First-principles data

We ran r2SCAN meta-GGA on SrTeO4 (I41/a) and found that its formation energy is -1.91 eV per atom.
When AlGaMgTe4 (I-4) is calculated with r2SCAN+rVV10, the formation energy is -0.63 eV per atom.
We ran r2SCAN+U on PdCrSbO6 (P42nm) and found that its formation energy is -1.51 eV per atom.
When BaB2S4 (Cc) is calculated with r2SCAN+rVV10, the formation energy is -1.17 eV per atom.
When L10 ZnNi is calculated with r2SCAN meta-GGA, the formation energy is -0.25 eV per atom.
When W2C (phase not stated) is measured, the formation enthalpy is -6.3 kcal/mol (298 K, combustion calorimetry). When W2C (Pbcn) is calculated with r2SCAN meta-GGA, the formation energy is -0.01 eV per atom.
We ran r2SCAN meta-GGA on Sn3La5 (P63/mcm) (non-spin-polarized) and found that its formation energy is -0.82 eV per atom.
When Bi2TeS2 (R-3m) is calculated with r2SCAN+rVV10, the formation energy is -0.31 eV per atom.
We ran r2SCAN+U+rVV10 on V4Zn3MgO14 (P1) (non-spin-polarized) and found that its formation energy is -2.25 eV per atom.
We ran r2SCAN+rVV10 on Sr2IrO5 (Pnma) and found that its formation energy is -2.12 eV per atom.
We ran r2SCAN meta-GGA on W2Al (I4/mmm) and found that its formation energy is 0.01 eV per atom.
We ran r2SCAN meta-GGA on Cr3Cu2SbS8 (R-3m) and found that its formation energy is -0.77 eV per atom.